Calculated properties

formula & symmetry & system & functional & quadrupole coupling eQVzz/h of ²⁷Al [MHz] & net spin on the atom (in its Voronoi cell) [electrons] \\
\hline
α-Al2O3 & R-3c & Mg on Al's site next to interstitial H, charge +2, spin 1, about C1 symmetry, nucleus: Al with 6 O at 1.83 to 2.00 Å, 3.26 Å from the atom with the most spin & DD-PBE0 on HSE06 geometries & -2.66 & -0.009 \\